Calculated properties

At the RPBE ΔSCF on r2SCAN+rVV10 geometries level, a Sb atom (bonded to 3 Cu of the surface) of reacted SbBr3 (split into Sb (on Cu) and 3 × Br (on Cu)) on clean Cu(111) (coverage 1.14 per nm²) (remark: not checked against measurements; other products may be lower) shows a shift in Sb 3d5/2 core ionisation energy (binding energy plus adsorbate-free surface work function) relative to antimony attached to 3 Br in SbBr₃ gas of -5.34 eV.